CH2NH adsorbed on Ir(111) by rev-vdW-DF2 => shortest C–Ir bond length between adsorbate and surface 2.10 Å, shortest N–Ir bond length between adsorbate and surface 2.09 Å, C-H bond length of the adsorbed species 1.10 Å, C-N bond length of the adsorbed species 1.46 Å, N-H bond length of the adsorbed species 1.03 Å